DFT results

crystal & space group & system & theory & remark & result \\
\hline
Al$_{2}$Ge$_{2}$O$_{7}$ & P2$_{1}$/c, #14 & (010) face, 9.6 Å thick layer & r2SCAN meta-GGA & - & E$_{vac}$ − E$_{CBM}$ 4.47 eV \\
CaLaCo$_{4}$As$_{4}$ & P4/mmm, #123 & - & r2SCAN meta-GGA & doubtful & c$_{44}$ 64.90 GPa; Poisson's ratio (Voigt–Reuss–Hill average) 0.268; polycrystalline P-wave velocity 4.849 km s⁻¹; polycrystalline transverse sound velocity 2.729 km s⁻¹; Debye characteristic temperature from elastic data 353.2 K \\
ordered Sc$_{0.5}$Al$_{0.5}$N & P2/m, #10 & cadmium-on-aluminum substitution ($\mathrm{Cd_{Al}}$) (site 2 of 2), on 1 of 6 sublattice sites & r2SCAN meta-GGA & - & lattice constant a 5.312 Å; b 3.078 Å; c 7.559 Å; average bond length at the dopant site (6 nearest neighbors) 2.256 Å; lattice volume change on a per-atom basis 4.171 % \\
TiTaW4 & Cmmm & - & DFT-LDA & - & average DOS within approximately ±0.2 eV of the Fermi level 0.652 states/eV per atom \\
ZnSbI & Cmcm & - & PET-OMAD-S+D3(BJ) (machine-learned potential) & - & formation energy per atom -0.38 eV/atom \\
Rb$_{2}$PdH$_{2}$ & I4/mmm, #139 & (100) face, 10.6 Å thick layer & r2SCAN meta-GGA & - & vertical distance between the film's topmost and bottommost nuclei 8.553 Å; smallest interatomic separation 1.681 Å \\
AlGaNb$_{2}$O$_{8}$ & P$\bar{1}$, #2 & - & CAM-B3LYP & - & theoretical VBM–CBM gap 7.96 eV \\
orthorhombic BeHgZn3Te5 & Imm2 & - & HSE06 hybrid DFT & - & theoretical min. direct gap 1.787 eV \\
CoCu5Al4 & C2/m & - & BEEF-vdW & - & average DOS within approximately ±0.2 eV of the Fermi level 0.501 states/eV per atom; spin polarisation of the electronic states near the Fermi level -35.85 %; maximum local spin moment 1.017 μB \\
Hf4CuZn3 & P4/mmm & neutral Hf vacancy (14-fold site), 32-atom cell, from the pure elements & vdW-DF3-opt1 & doubtful: it includes the strain energy of another functional's geometry & formation energy 2.07 eV \\
cubic zinc sulfide & - & palladium-on-zinc substitution ($\mathrm{Pd_{Zn}}$), on 1 of 16 sublattice sites & vdW-DF-C09 & doubtful: it includes the strain energy of another functional's geometry & ΔE$_{sub}$ 2.75 eV \\
ordered AlP$_{0.5}$As$_{0.5}$ & I$\bar{4}$2d, #122 & - & WC & doubtful & electron effective mass 0.31 m_e \\
V3Se & Pm-3n & - & AM05 & - & average DOS within approximately ±0.4 eV of the Fermi level 0.600 states/eV per atom \\
TiSi$_{2}$NbC$_{4}$ & P3m1, #156 & neutral oxygen interstitial ($\mathrm{O_{i}}$), relative to the pure elements, supercell of 32 atoms & MS0 & doubtful: it includes the strain energy of another functional's geometry & formation energy -1.67 eV \\
CdZn$_{4}$S$_{2}$Se$_{3}$ & Imm2, #44 & - & GGA-PBEsol & - & hole effective mass m$_{h}$* harmonically averaged over directions 0.274 m_e; G$_{Hill}$ 26.83 GPa; Young's modulus E in the Hill approximation 71.00 GPa; Poisson's ratio (Voigt–Reuss–Hill average) 0.323; polycrystalline P-wave velocity 4.498 km s⁻¹ \\
Nb$_{2}$MoRu$_{4}$Ag & P4/mmm, #123 & neutral molybdenum on the niobium site ($\mathrm{Mo_{Nb}}$) (8-fold site), 32 atoms/cell & HSE06 hybrid DFT & - & average DOS within approximately ±0.4 eV of the Fermi level 0.489 states/eV per atom \\